Computed values

Within r²SCAN+rVV10, Pd₃Te₁₆V₄ [C2/m] is found to have a Fermi-level DOS projected onto Pd 4d orbitals (per eV per Pd atom) of 0.13, a Fermi-level DOS projected onto V 3d orbitals (per eV per V atom) of 0.75, a Fermi-level DOS projected onto Te 5s orbitals (per eV per Te atom) of 0.011 and a Fermi-level DOS projected onto Te 5p orbitals (per eV per Te atom) of 0.31.